At the PET-OMAD-S+D3(BJ) (machine-learned potential) level, rhombohedral ordered In₁.₅Ga₀.₅S₃ (R3) (remark: without LO-TO splitting) shows a highest zone-center phonon frequency of 360 cm⁻¹.
At the MACE-MPA-0 (machine-learned potential) level, tetragonal Pb₂ScNbO₆ (P4/mmm) (remark: without LO-TO splitting) shows a highest zone-center phonon frequency of 715 cm⁻¹.